First-principles data

At the LAK on r²SCAN geometries level, an O atom (bonded to 2 In, 1 Ga and 1 Zn; 3.84 Å from the defect) at interstitial H (charge +1; as a hydroxyl; nearest metals Zn at 2.4 Å, Ga at 2.4 Å, In at 2.4 Å, Zn at 2.6 Å and In at 2.7 Å) in amorphous In-Ga-Zn oxide (In:Ga:Zn = 2:1:3) (remark: such values missed their lab check; a learned potential made the glass; includes a lasting rearrangement of the glass) shows a ¹⁷O quadrupolar coupling constant C_Q of 2.42 MHz. At the LAK on r²SCAN geometries level, an O atom (bonded to 1 In and 3 Ga at 1.93 to 2.25 Å) in amorphous In-Ga-Zn oxide (In:Ga:Zn = 1:4:1) (defect-free, quenched sample 5) (remark: such values missed their lab check; a learned potential made the glass) shows a ¹⁷O quadrupolar coupling constant C_Q of 3.40 MHz. According to LAK on r²SCAN geometries, an O atom (bonded to 1 Ga and 2 Zn; 2.88 Å from the defect) at interstitial H (charge -1; as H on metal; nearest metals Zn at 1.6 Å, Zn at 1.7 Å, Zn at 3.1 Å, Zn at 3.5 Å and Ga at 3.5 Å) in amorphous Ga-Zn oxide (Ga:Zn = 1:5) (remark: such values missed their lab check; a learned potential made the glass; usually not the lowest form at this charge; includes a lasting rearrangement of the glass) has a ¹⁷O quadrupolar coupling constant C_Q of 5.20 MHz. According to LAK on r²SCAN geometries, an O atom (bonded to 3 In at 2.11 to 2.13 Å) in amorphous In-Zn oxide (In:Zn = 2:1) (defect-free, quenched sample 8) (remark: such values missed their lab check; a learned potential made the glass) has a ¹⁷O quadrupolar coupling constant C_Q of 2.78 MHz. At the r²SCAN level, an O atom (bonded to 1 In and 2 Ga; 2.68 Å from the defect) at an O vacancy holding one H (charge +1; as H on metal; the missing O was bonded to 1 In and 2 Ga; nearest metals Ga at 1.7 Å, In at 2.0 Å, Ga at 2.6 Å, Ga at 3.3 Å and In at 3.4 Å) in amorphous oxide of In and Ga in the atomic ratio 1:2 (remark: such values missed their lab check; a learned potential made the glass) shows a ¹⁷O quadrupolar coupling constant C_Q of 5.01 MHz and a quadrupolar asymmetry of 0.88. According to HSE06 on r²SCAN geometries, an O atom (bonded to 3 Ga; 3.73 Å from the defect) at an O vacancy with one H 2.2 Å away (charge -1; as H on metal; the missing O was bonded to 3 Ga; the metals nearest to the vacant site are Ga at 1.5 Å, Ga at 1.6 Å, Ga at 2.2 Å, In at 3.2 Å and Ga at 3.4 Å) in amorphous oxide of In and Ga in the atomic ratio 1:5 (remark: such values missed their lab check; a learned potential made the glass; metals trap two of the electrons, and in HSE06 such forms are almost never as stable as charge +1) has a ¹⁷O quadrupolar coupling constant C_Q of -4.16 MHz. At the LAK on r²SCAN geometries level, an O atom (bonded to 2 Ga and 1 Zn; 2.79 Å from the defect) (the lower in coupling of 2 such) at an O vacancy with one H 3.9 Å away (charge -1; as H on metal; the missing O was bonded to 3 Ga; the metals nearest to the vacant site are Ga at 1.3 Å, Ga at 1.5 Å, Zn at 1.8 Å, Zn at 3.2 Å and Zn at 3.3 Å) in amorphous oxide of Ga and Zn in the atomic ratio 1:1 (remark: such values missed their lab check; a learned potential made the glass; metals trap two of the electrons) shows a ¹⁷O quadrupolar coupling constant C_Q of 4.50 MHz. According to r²SCAN, an O atom (bonded to 3 Ga; 3.89 Å from the defect) at interstitial H (charge +1; as a hydroxyl; nearest metals Ga at 2.3 Å, Ga at 2.4 Å, Ga at 2.7 Å, Ga at 2.9 Å and Ga at 3.1 Å) in amorphous Ga-Zn oxide (Ga:Zn = 5:1) (remark: such values missed their lab check; a learned potential made the glass) has a ¹⁷O quadrupolar coupling constant C_Q of 6.14 MHz and a quadrupolar asymmetry of 0.36. At the r²SCAN level, an O atom (bonded to 3 In and 1 Zn; 2.47 Å from the defect) at two interstitial H from a split H2 (charge 0; as one H on metal and a hydroxyl; the metals nearest to either H are Zn at 1.7 Å, Zn at 1.8 Å, In at 2.7 Å, Zn at 2.7 Å and Zn at 2.7 Å) in amorphous oxide with a metal composition of In:Ga:Zn = 5:1:6 (remark: such values missed their lab check; a learned potential made the glass) shows a ¹⁷O quadrupolar coupling constant C_Q of 3.26 MHz and a quadrupolar asymmetry of 0.38. At the r²SCAN level, an O atom (bonded to 2 In and 2 Zn; 3.01 Å from the defect) at an O vacancy holding one H (charge +1; as H on metal; the missing O was bonded to 3 In and 1 Ga; nearest metals Ga at 1.9 Å, In at 2.2 Å, In at 2.3 Å, In at 2.7 Å and Zn at 3.0 Å) in amorphous In-Ga-Zn oxide (In:Ga:Zn = 3:1:2) (remark: such values missed their lab check; a learned potential made the glass) shows a ¹⁷O quadrupolar coupling constant C_Q of 1.58 MHz and a quadrupolar asymmetry of 0.64. At the HSE06 on r²SCAN geometries level, an O atom (bonded to 2 In and 2 Zn; 2.90 Å from the defect) at interstitial H (charge -1; as a hydroxyl; nearest metals Zn at 2.2 Å, In at 2.4 Å, In at 2.5 Å, In at 2.7 Å and In at 3.1 Å) in amorphous oxide of In and Zn in the atomic ratio 5:1 (remark: such values missed their lab check; a learned potential made the glass; the structure isn't a minimum in HSE06; it may ionize in a larger cell; metals trap two of the electrons, and in HSE06 such forms are almost never as stable as charge +1; includes a lasting rearrangement of the glass; the sign means little, as η is near 1) shows a ¹⁷O quadrupolar coupling constant C_Q of -3.56 MHz. At the HSE06 on r²SCAN geometries level, an O atom (bonded to 2 In and 2 Zn; 2.63 Å from the defect) at an O vacancy (charge 0; the missing O was bonded to 1 In and 3 Zn; nearest metals Zn at 1.5 Å, Zn at 1.5 Å, In at 2.1 Å, Zn at 2.5 Å and Zn at 3.0 Å) in amorphous oxide of In and Zn in the atomic ratio 1:3 (remark: such values missed their lab check; a learned potential made the glass; it may ionize in a larger cell) shows a ¹⁷O quadrupolar coupling constant C_Q of 3.93 MHz. According to r²SCAN with semicore states, an O atom (bonded to 3 Ga at 1.86 to 1.95 Å) in amorphous Ga2O3 (defect-free, quenched sample 5) (remark: such values missed their lab check; a learned potential made the glass) has a ¹⁷O quadrupolar coupling constant C_Q of 5.39 MHz. At the LAK on r²SCAN geometries level, an O atom (bonded to 1 Ga and 2 Zn; 2.79 Å from the defect) at an O vacancy holding one H (charge +1; as H on metal; the missing O was bonded to 1 Ga and 2 Zn; nearest metals Ga at 1.8 Å, Zn at 1.9 Å, Zn at 2.6 Å, Zn at 3.4 Å and Ga at 3.4 Å) in amorphous Ga-Zn oxide (Ga:Zn = 1:2) (remark: such values missed their lab check; a learned potential made the glass; the sign means little, as η is near 1) shows a ¹⁷O quadrupolar coupling constant C_Q of -2.44 MHz. At the r²SCAN level, an O atom (neighbours Ga at 1.93 Å (which has 5 O), In at 2.05 Å (5 O), In at 2.15 Å (5 O); 2.51 Å from the defect) at an O vacancy with one H 2.5 Å away (charge -1; as H on metal; the missing O was bonded to 2 In, 1 Ga and 1 Zn; the metals nearest to the vacant site are In at 1.6 Å, Ga at 1.7 Å, Zn at 2.3 Å, In at 2.6 Å and In at 3.5 Å) in amorphous oxide with a metal composition of In:Ga:Zn = 2:3:1 (remark: such values missed their lab check; a learned potential made the glass; metals trap two of the electrons, and in HSE06 such forms are almost never as stable as charge +1) shows a ¹⁷O quadrupolar coupling constant C_Q of 5.50 MHz and a quadrupolar asymmetry of 0.20. At the HSE06 on r²SCAN geometries level, an O atom (bonded to 2 In, 1 Ga and 1 Zn; to 2 In and 1 Ga without the defect; 2.90 Å from the defect) at an O vacancy (charge 0; the missing O was bonded to 2 In and 2 Zn; nearest metals In at 1.9 Å, In at 1.9 Å, Zn at 2.2 Å, Zn at 2.3 Å and Ga at 3.4 Å) in amorphous InGaZnO4 cooled from the melt at 3 K/ps (remark: such values missed their lab check; a learned potential made the glass; the sign means little, as η is near 1) shows a ¹⁷O quadrupolar coupling constant C_Q of -2.78 MHz. At the LAK on r²SCAN geometries level, an O atom (bonded to 3 In and 1 Ga; 3.32 Å from the defect) at an O vacancy holding one H (charge -1; as H on metal; the missing O was bonded to 1 In, 1 Ga and 1 Zn; nearest metals Ga at 1.5 Å, In at 1.9 Å, Zn at 2.4 Å, Ga at 3.4 Å and Ga at 3.6 Å) in amorphous In-Ga-Zn oxide (In:Ga:Zn = 2:1:1) (remark: such values missed their lab check; a learned potential made the glass; it may ionize in a larger cell; metals trap two of the electrons, and in HSE06 such forms are almost never as stable as charge +1) shows a ¹⁷O quadrupolar coupling constant C_Q of -2.13 MHz. According to r²SCAN, an O atom (bonded to 2 In and 1 Ga; 3.12 Å from the defect) at an O vacancy holding one H (charge +1; as H on metal; the missing O was bonded to 2 In, 1 Ga and 1 Zn; nearest metals Ga at 1.9 Å, Zn at 2.1 Å, In at 2.3 Å, In at 2.7 Å and In at 3.2 Å) in amorphous In-Ga-Zn oxide (In:Ga:Zn = 3:2:1) (remark: such values missed their lab check; a learned potential made the glass) has a ¹⁷O quadrupolar coupling constant C_Q of 4.41 MHz and a quadrupolar asymmetry of 0.78. At the HSE06 on r²SCAN geometries level, an O atom (bonded to 1 In and 2 Ga; 3.48 Å from the defect) at an O vacancy holding one H (charge -1; as H on metal; the missing O was bonded to 2 In and 1 Ga; nearest metals Ga at 1.6 Å, In at 1.9 Å, In at 2.4 Å, In at 3.1 Å and Ga at 3.1 Å) in amorphous In-Ga oxide (In:Ga = 2:1) (remark: such values missed their lab check; a learned potential made the glass; metals trap two of the electrons, and in HSE06 such forms are almost never as stable as charge +1) shows a ¹⁷O quadrupolar coupling constant C_Q of 5.51 MHz. According to r²SCAN, an O atom (bonded to 1 In, 1 Ga and 1 Zn; 3.09 Å from the defect) at interstitial H (charge -1; as H on metal; nearest metals Zn at 1.6 Å, Ga at 1.8 Å, Zn at 2.9 Å, Ga at 3.0 Å and Ga at 3.3 Å) in amorphous oxide with a metal composition of In:Ga:Zn = 1:1:2 (remark: such values missed their lab check; a learned potential made the glass; usually not the lowest form at this charge; includes a lasting rearrangement of the glass) has a ¹⁷O quadrupolar coupling constant C_Q of 4.49 MHz and a quadrupolar asymmetry of 0.45. According to LAK on r²SCAN geometries, an O atom (bonded to 1 In and 2 Ga at 1.83 to 2.11 Å) in amorphous oxide of In and Ga in the atomic ratio 1:1 (quenched structure 5, no defects) (remark: such values missed their lab check; a learned potential made the glass) has a ¹⁷O quadrupolar coupling constant C_Q of 4.73 MHz. According to r²SCAN, an O atom (bonded to 2 In and 1 Ga; to 1 In, 1 Ga and 1 Zn without the defect; 2.78 Å from the defect) at an O vacancy holding one H (charge +1; as H on metal; the missing O was bonded to 1 In and 2 Zn; nearest metals Zn at 1.9 Å, In at 1.9 Å, Zn at 1.9 Å, Ga at 3.5 Å and Ga at 3.7 Å) in amorphous oxide with a metal composition of In:Ga:Zn = 1:2:1 (remark: such values missed their lab check; a learned potential made the glass; includes a lasting rearrangement of the glass) has a ¹⁷O quadrupolar coupling constant C_Q of 4.54 MHz and a quadrupolar asymmetry of 0.39. According to HSE06 on r²SCAN geometries, an O atom (neighbours In at 2.09 Å (which has 5 O), In at 2.14 Å (5 O), Zn at 2.21 Å (4 O), In at 2.21 Å (5 O); 2.48 Å from the defect) at an O vacancy with one H 2.9 Å away (charge -1; as H on metal; the missing O was bonded to 2 In, 1 Ga and 1 Zn; the metals nearest to the vacant site are Ga at 1.4 Å, In at 2.0 Å, In at 2.2 Å, Zn at 2.4 Å and Ga at 3.2 Å) in amorphous In-Ga-Zn oxide (In:Ga:Zn = 3:1:1) (remark: such values missed their lab check; a learned potential made the glass; the structure isn't a minimum in HSE06; it may ionize in a larger cell; metals trap two of the electrons, and in HSE06 such forms are almost never as stable as charge +1) has a ¹⁷O quadrupolar coupling constant C_Q of 3.47 MHz and a quadrupolar asymmetry of 0.52. At the HSE06 on r²SCAN geometries level, an O atom (bonded to 3 In and 1 Zn; 3.62 Å from the defect) at an O vacancy with one H 3.5 Å away (charge -1; as H on metal; the missing O was bonded to 1 In, 1 Ga and 1 Zn; the metals nearest to the vacant site are Zn at 1.7 Å, In at 1.9 Å, In at 2.4 Å, Zn at 3.3 Å and In at 3.4 Å) in amorphous oxide with a metal composition of In:Ga:Zn = 2:1:2 (remark: such values missed their lab check; a learned potential made the glass; it may ionize in a larger cell; metals trap two of the electrons, and in HSE06 such forms are almost never as stable as charge +1; the sign means little, as η is near 1) shows a ¹⁷O quadrupolar coupling constant C_Q of 2.23 MHz. At the r²SCAN level, an O atom (bonded to 1 In and 2 Ga; 3.89 Å from the defect) at an O vacancy with one H 3.7 Å away (charge -1; as H on metal; the missing O was bonded to 2 In and 1 Ga; the metals nearest to the vacant site are In at 2.0 Å, In at 2.0 Å, In at 3.4 Å, In at 3.4 Å and In at 3.5 Å) in amorphous oxide of In and Ga in the atomic ratio 3:1 (remark: such values missed their lab check; a learned potential made the glass; metals trap two of the electrons, and in HSE06 such forms are almost never as stable as charge +1) shows a ¹⁷O quadrupolar coupling constant C_Q of 5.00 MHz and a quadrupolar asymmetry of 0.87. At the LAK on r²SCAN geometries level, an O atom (bonded to 1 In and 3 Zn; 3.89 Å from the defect) at interstitial H (charge +1; as a hydroxyl; nearest metals Zn at 2.4 Å, Zn at 2.4 Å, Zn at 2.5 Å, Zn at 2.8 Å and Zn at 2.8 Å) in amorphous oxide of In and Zn in the atomic ratio 1:5 (remark: such values missed their lab check; a learned potential made the glass) shows a ¹⁷O quadrupolar coupling constant C_Q of 3.19 MHz.